Calculated properties

Crystal; Symmetry; Case; Theory; Cubic-to-harmonic force ratio in percent at classical thermal displacements; Four-phonon percentage of the total scattering rate of heat-carrying phonons; off-diagonal contribution to lattice thermal conductivity in percent
ScO2; C2/m; at 300 K; r2SCAN meta-GGA; 16; 4; 1
NiPtHfO6; No. 102; at T = 300 K; r2SCAN+U; 15; 6; 4
GaVO4; No. 63; at T = 600 K; r2SCAN meta-GGA; 19; 8; 9
ZrAl3-type Pd3In; -; at T = 300 K; r2SCAN meta-GGA; 19; 12; 12
MnGaAlSe4; No. 82; at T = 300 K; r2SCAN+rVV10; 18; 9; 1
MnAsO4·H2O; No. 15; at T = 300 K; r2SCAN+U; 17; 15; 7
ScP5; No. 11; at T = 600 K; r2SCAN meta-GGA; 22; 9; 5
TaSe3; No. 11; at T = 300 K; r2SCAN+rVV10; 14; 4; 3
BaNb2O6; No. 12; at T = 600 K; r2SCAN meta-GGA; 21; 19; 23
rutile MgF2; -; at T = 300 K; r2SCAN meta-GGA; 17; 8; 2
BaSrAgBi; F-43m; at 300 K; r2SCAN+rVV10; 24; 15; 10
SrZnCr2O8; No. 148; at T = 300 K; r2SCAN meta-GGA; 14; 18; 31